DFT results

| Compound | Case | Method | Remark | Infrared intensity gained (per cell, as that of one line of the same height) [km/mol] |
|---|---|---|---|---|
| α-cristobalite SiO₂(101) slab bearing 4.9 single silanols (≡Si-OH) per square nanometer of surface | gain peak (mostly the scissor of NH2 bonded to N and Ru) in the infrared difference spectrum (after less before, reacting groups only, field normal to the surface, 20 cm-1 line width) of the step O-Ru(EtCp)* + N2H4 → O-Ru(NHNH2)* + EtCpH (earlier: Ru(EtCp)(dmpd) binds at O-H and loses dmpd as Hdmpd; dmpd = 2,4-dimethylpentadienyl), 1.6 nm² cell | r2SCAN+rVV10 | not checked against measurements; the product may have lower forms | 2.1 |
| otherwise H-covered Si(001)-2×1 | gain peak (mostly the antisymmetric Ge-H stretch of GeH3 bonded to Ge) in the infrared difference spectrum (after less before, reacting groups only, field normal to the surface, 20 cm-1 line width) of the step Ge2H6(g) → Ge2H5* + H* (at the two atoms of one dimer (bare Si and bare Si)), 2.4 nm² cell | r2SCAN+rVV10 | not checked against measurements; the product may have lower forms | 81 |